Simulation summary

r2SCAN (VASP) predicts that Ti substituting for In at the (111) coherent twin boundary in InP (space group F-43m, no. 216) (rotation twin, q = +1, ΔE = E(defect at twin) − E(defect in bulk on the polar fault's lower-energy side)) (remark: not checked against measurements; uncertain by about 0.005 eV from the potential step across the fault) has a site energy (1.3 Å from the fault's middle towards the anion face, in hexagonal stacking) of -0.026 eV, a site energy (2.1 Å from the fault's middle towards the cation face, in cubic stacking) of -0.006 eV, a site energy (4.7 Å from the fault's middle towards the anion face, in cubic stacking) of 0.009 eV and a site energy (5.6 Å from the fault's middle towards the cation face, in cubic stacking) of 0.004 eV.
DFT-r2SCAN gives a Zn atom (bonded to 4 O; 3.60 Å from the defect) at an O vacancy holding one H (charge +1; as H on metal; the missing O was bonded to 1 In, 1 Ga and 1 Zn; nearest metals In at 2.0 Å, Zn at 2.0 Å, Ga at 3.4 Å, In at 3.6 Å and Zn at 4.1 Å) in InGaZnO4 (amorphous, low density, 4.75 g/cm³) (remark: not checked against measurements; a learned potential made the glass; without the cell's charged background, about 0.2 eV higher per unit of positive charge; with the core hole its sign may differ) an initial-state Zn 1s binding-energy shift (relative to its element's mean in the defect-free film) of 0.12 eV and an initial-state Zn 1s binding-energy shift (relative to the same atom without the defect) of 0.01 eV.
ωB97M(2)//PBE0-D3(BJ) gives the gas-phase reaction GeCl2(OH2) → GeCl2 + H2O (remark: not checked against measurements) a bond dissociation enthalpy at 298 K of 51.8 kJ/mol.
HSE06-D3//r2SCAN+rVV10 predicts that SiH3(NMe2) adsorbed on 4H-SiC(0001), with one OH on each top Si atom (coverage 1.02 × 10¹⁴ cm⁻², molecular state) (remark: not checked against measurements; an idealized termination) has an adsorption energy (negative if bound) of -0.54 eV.
r2SCAN-D4//PBE0-D3(BJ) gives the gas-phase reaction ScCl3 + NH3 → ScCl2(NH2) + HCl (remark: not checked against measurements) a reaction enthalpy at 298 K of 92.3 kJ/mol.
rev-vdW-DF2 gives an ordered monolayer of the carboxylic acid C9H18O2 (R-COOH → RCOO* + H*, R = octyl, H* on a surface anion) on TiO2 (anatase, (101) surface, no adsorbates) (surface density 3.45 molecules per nm², 2 in each cell) (remark: this kind of calculation missed its lab check; such changes were mostly too negative; protons moved, so the layer isn't quite the equation's product) a change in work function on coating (the step in the vacuum level, with no band bending) of -1.49 eV.
LC-ωPBE + transition-state theory with a kT/h prefactor gives near-interface Ge dangling bond (back bonds: 2 Ge, 1 O) in Al2O3 on Ge(001) (0.9 Å into the Ge from interface 1, the upper (001) face of Ge against Al2O3, total charge 0, reaction: Ge• + H2 → Ge-H + H) (remark: one path at one site in one model; the released atom ends up bonded, not free; not checked against measurements) a log10 of the zero-point-corrected forward rate per second (at 125 °C) of 0.4 and a log10 of the zero-point-corrected forward rate per second (at 400 °C) of 5.7.
transition-state theory on r2SCAN+rVV10 (no better than guessing on published processes) predicts that the initial uptake of (benzene)(1,3-cyclohexadiene)ruthenium after the inhibitor aniline (100 Pa; a full layer wherever it stays) on uncovered TiN(100) vs. amorphous Si3N4 functionalized with NH2 at 4.3/nm² and NH at 4.3/nm² (at 10 Pa precursor) (remark: this method missed its lab check on sticking probabilities; first steps on ideal surfaces, not a film's selectivity; one patch of a glass that a learned potential made; the limits are for a further step that takes 1 s or no time; the slab has a lower form; this approach missed its lab check on selectivity; uptake on Si3N4 may be too low; uptake on TiN(100) may be too low) has a lower limit of log10 of the uptake rate on TiN(100) over that on Si3N4 (150 °C) of -49.1, a lower limit of log10 of the uptake rate on TiN(100) over that on Si3N4 (250 °C) of -39.8, a lower limit of log10 of the uptake rate on TiN(100) over that on Si3N4 (350 °C) of -33.4, a upper limit of log10 of the uptake rate on TiN(100) over that on Si3N4 (150 °C) of -44.5, a upper limit of log10 of the uptake rate on TiN(100) over that on Si3N4 (250 °C) of -33.2 and a upper limit of log10 of the uptake rate on TiN(100) over that on Si3N4 (350 °C) of -25.8.